Computed values

PBE0-1/3 predicts that CuGeF6 [P-1] has a largest spin moment on one atom of 0.884 μB.